Calculations on ordered Zr₀.₅Ti₀.₅O₂ in P2₁2₁2 with DFT-r2SCAN yield an E_f of -3.48 eV per atom. In experiments on ZrTiO4 (Pbcn), the formation enthalpy is -2024.1 kJ/mol (298 K).